First-principles data

- HfTaNi₂ [P4/mmm]: DFT-r2SCAN density of states at the Fermi level 0.939 states/eV per atom, mean Fermi velocity 3.612 10⁵ m/s
- Zr₃Sc [Pm3̄m]: DFT-PBEsol density of states at the Fermi level 1.625 states/eV per atom
- ZrTaC₂ [P4/mmm]: DFT-r2SCAN density of states at the Fermi level 0.271 states/eV per atom, mean Fermi velocity 7.996 10⁵ m/s, shear modulus (Hill average) 205.8 GPa, Young's modulus (Hill average) 496.9 GPa, elastic constant C11 543.8 GPa, elastic constant C12 177.6 GPa
- WReS₂Se₂ [P3m1]: TPSS density of states at the Fermi level 0.531 states/eV per atom
- TiSSe [P3̄m1], using the MoSSe cell parameters: PBE+D3(BJ) density of states at the Fermi level 0.408 states/eV per atom